* IrSi (Pnma), interstitial F, most stable site, F takes a site of Si and pushes that atom out, F next to 1 Si and 1 Ir, host Si displaced off the lattice sites: r2SCAN meta-GGA d_min(F-Si) 1.68 Å, d_min(F-Ir) 2.15 Å, distance from F to the nearest ideal Si lattice site (vacant) 0.65 Å